Simulation summary

We ran r²SCAN+D4 on LaLuO2I2 [P4mm] and found that its volume is 24.9 Å³/atom.